According to r2SCAN, an O atom (bonded to 1 In and 2 Zn; 1.97 Å from the defect) at interstitial H (charge +1; as a hydroxyl; nearest metals Zn at 2.4 Å, In at 2.5 Å, Zn at 2.5 Å, In at 2.9 Å and Zn at 3.1 Å) in amorphous oxide of In and Zn in the atomic ratio 2:1 (remark: such values missed their lab check; a learned potential made the glass) has a C_Q (e²qQ/h) of ¹⁷O of 4.18 MHz and a η (EFG) of 0.76.
According to HSE06 on r²SCAN geometries, an O atom (bonded to 3 Ga; 3.19 Å from the defect) at an O vacancy holding one H (charge -1; as H on metal; the missing O was bonded to 3 Ga; nearest metals Ga at 1.5 Å, Ga at 1.7 Å, Ga at 2.0 Å, Ga at 3.1 Å and Ga at 3.3 Å) in Ga2O3 in the amorphous phase (remark: such values missed their lab check; a learned potential made the glass; metals trap two of the electrons) has a C_Q (e²qQ/h) of ¹⁷O of 6.00 MHz.
According to r2SCAN, an O atom (bonded to 3 In and 1 Zn; 3.84 Å from the defect) at interstitial H (charge +1; as a hydroxyl; nearest metals Zn at 2.4 Å, Zn at 2.5 Å, Zn at 2.5 Å, In at 2.6 Å and In at 2.7 Å) in amorphous InGaZnO_x (In/Ga/Zn molar ratio 5/1/3) (remark: such values missed their lab check; a learned potential made the glass; the structure isn't a minimum in HSE06; includes a lasting rearrangement of the glass) has a C_Q (e²qQ/h) of ¹⁷O of -2.69 MHz and a η (EFG) of 0.67.
At the LAK on r²SCAN geometries level, an O atom (neighbours Zn at 1.91 Å (which has 4 O), Zn at 1.92 Å (4 O), Zn at 1.99 Å (4 O), Zn at 2.05 Å (4 O); 3.51 Å from the defect) at an O vacancy holding one H (charge +1; as H on metal; the missing O was bonded to 1 Ga and 3 Zn; nearest metals Ga at 1.8 Å, Zn at 2.0 Å, Zn at 2.3 Å, Zn at 3.1 Å and Ga at 3.4 Å) in amorphous oxide of Ga and Zn in the atomic ratio 1:2 (remark: such values missed their lab check; a learned potential made the glass; includes a lasting rearrangement of the glass) shows a C_Q (e²qQ/h) of ¹⁷O of 1.86 MHz and a η (EFG) of 0.70.